Simulation summary

- amorphous HfO₂ film surface with an areal OH density of 6.7/nm², tetrakis(dimethylamido)hafnium adsorbed on a full inhibitor layer of pinacolborane (bound by HBpin + H* → BC6H12O2* + H2; 3.3 per nm²), less one molecule per cell,, A = 1.19 nm², P = 10 Pa: transition-state theory on HSE06-D3(BJ)//r2SCAN+rVV10 (remark: not checked against measurements; one patch of a glass that a learned potential made; with estimated vibrations) log10(θ) at adsorption-desorption equilibrium for the intact molecule, 250 °C, reactions ignored -6.6
- W(110) (clean surface), tetrakis(dimethylamido)hafnium adsorbed on a full inhibitor layer of benzoic acid (bound by PhCOOH → C7H5O2* + ½ H2; 2.0 per nm²), A = 1.48 nm², P = 10 Pa: transition-state theory on r2SCAN+rVV10 (remark: not checked against measurements; with estimated vibrations) log10(θ) at adsorption-desorption equilibrium for the intact molecule, 250 °C, reactions ignored -7.4
- pristine TiN(100), Mo(CO)6 adsorbed on a full inhibitor layer of methanesulfonic acid (bound by MeSO3H → CH3SO3* + ½ H2; 5.6 per nm²), A = 1.78 nm², P = 10 Pa: transition-state theory on r2SCAN+rVV10 (remark: not checked against measurements; with estimated vibrations) log10(θ) at adsorption-desorption equilibrium for the intact molecule, 250 °C, reactions ignored -9.9
- amorphous WO3 with 4.1 OH per nm² (a model of tungsten's native oxide), carrying the product of MoF6 → MoF5* + F*, H2 adsorbed, 1.46 nm² cell, gas at 10 Pa: transition-state theory on ωB97M-V//r2SCAN+rVV10 (remark: not checked against measurements; one patch of a glass that a learned potential made; the precursor's own reaction is doubtful) log10(θ) at adsorption-desorption equilibrium for the intact molecule, 250 °C, reactions ignored -7.6
- bare Pt(111), H2 adsorbed on a full inhibitor layer of acetic acid (bound by AcOH → C2H3O2* + ½ H2; 7.2 per nm²), 1.67 nm² cell, gas at 10 Pa: transition-state theory on optB88-vdW//r2SCAN+rVV10 (remark: r2SCAN+rVV10 missed its lab check on layers' densities and losses; a bond of the adsorbed molecule is much longer than in the gas) log10(θ) at adsorption-desorption equilibrium for the intact molecule, 250 °C, reactions ignored -12.4
- bare amorphous Al₂O₃ surface, (1-ethyl-1,4-cyclohexadiene)(ethylbenzene)ruthenium adsorbed, A = 1.11 nm², P = 10 Pa: transition-state theory on HSE06-D3(BJ)//r2SCAN+rVV10 (remark: not checked against measurements; crowded by its periodic images; includes a rearrangement of the surface; one patch of a glass that a learned potential made) log10(θ) at adsorption-desorption equilibrium for the intact molecule, 250 °C, reactions ignored 0.0
- Si(100)-(2×1), with one H on each dimer atom, carrying the product of Ru(chd)(CO)3 → Ru(chd)(CO)2* + CO, H2 adsorbed, 1.18 nm² cell, gas at 10 Pa: transition-state theory on ωB97M-V//r2SCAN+rVV10 (remark: not checked against measurements) log10(θ) at adsorption-desorption equilibrium for the intact molecule, 250 °C, reactions ignored -7.3
- bare Cu(111), (2,4-dimethylpentadienyl)(ethylcyclopentadienyl)ruthenium adsorbed on a full inhibitor layer of aniline (bound by aniline → C6H6N* + ½ H2; 5.4 per nm²), less one molecule per cell,, 1.48 nm² cell, gas at 10 Pa: transition-state theory on optB88-vdW//r2SCAN+rVV10 (remark: not checked against measurements; with estimated vibrations) log10(θ) at adsorption-desorption equilibrium for the intact molecule, 250 °C, reactions ignored -8.0
- ruthenium (0001) surface with an ordered (2×2) oxygen adlayer in hcp hollows at 1/4 monolayer coverage, tetrakis(tert-butoxo)hafnium adsorbed, A = 1.76 nm², P = 10 Pa: transition-state theory on r2SCAN+rVV10 (remark: not checked against measurements; includes a rearrangement of the surface) log10(θ) at adsorption-desorption equilibrium for the intact molecule, 250 °C, reactions ignored 0.0
- (2×1)-reconstructed Si₀.₅Ge₀.₅(100) with each dimer atom capped by one H, MoOCl4 adsorbed, A = 1.22 nm², P = 10 Pa: transition-state theory on rev-vdW-DF2//r2SCAN+rVV10 (remark: not checked against measurements; an electron probably moves on adsorption; one random arrangement of the alloy) log10(θ) at adsorption-desorption equilibrium for the intact molecule, 250 °C, reactions ignored -5.3
- amorphous SiO₂ film surface with an areal OH density of 4.1/nm², (1,3-cyclohexadiene)(methylcyclopentadienyl)iridium adsorbed on a full inhibitor layer of (dimethylamino)trimethylsilane (bound by SiMe3(NMe2) + H* → SiC3H9* + C2H7N; 2.8 per nm²), A = 1.45 nm², P = 10 Pa: transition-state theory on HSE06-D3(BJ)//r2SCAN+rVV10 (remark: not checked against measurements; one patch of a glass that a learned potential made; the slab has a lower form; with estimated vibrations) log10(θ) at adsorption-desorption equilibrium for the intact molecule, 250 °C, reactions ignored -8.7
- Cu₂O(100) with a bridging OH density of 5.6 nm⁻², as a model of the native oxide on Cu, bis(acetylacetonato)dioxomolybdenum adsorbed, A = 1.43 nm², P = 10 Pa: transition-state theory on rev-vdW-DF2//r2SCAN+rVV10 (remark: not checked against measurements; crowded by its periodic images) log10(θ) at adsorption-desorption equilibrium for the intact molecule, 250 °C, reactions ignored -6.3